cubic Y2O3, N_O center, charge -1; r2SCAN; average partial charge from Bader analysis of 3 yttrium atoms 2.2 Å away from the defect center 2.14 e; QTAIM charge of a single Y atom 2.3 Å away from the defect centre 2.15 e; average partial charge from Bader analysis of 4 oxygen atoms 3.0 Å away from the defect center -1.47 e; QTAIM charge of a single O atom 3.2 Å away from the defect centre -1.47 e; average partial charge from Bader analysis of 4 oxygen atoms 3.5 Å away from the defect center -1.47 e; average partial charge from Bader analysis of 2 oxygen atoms 3.7 Å away from the defect center -1.47 e